HSE06 gives GeSSe [P3m1, no. 156] (-1.5% uniaxial strain parallel to [0001]) a calculated band gap Eg of 0.7 eV.
PBEsol predicts that GeSi3 [P3m1] has a shear modulus (VRH average) of 58.75 GPa, a polycrystalline Young's modulus (Hill) of 144.0 GPa, an elastic constant C11 of 176.4 GPa, an elastic constant C12 of 50.22 GPa and an elastic constant C13 of 33.49 GPa.